Calculations on ZrRhPdPt (space group Pmmm) with PET-OMat-S (machine-learned potential) yield a volume of 16.1 Å³ per atom. With GGA-PBEsol, we obtain for K$_{2}$Ti$_{4}$O$_{9}$ (space group C2/m) (remark: doubtful) a hole mass (harmonic mean over directions) of 4.723 m_e.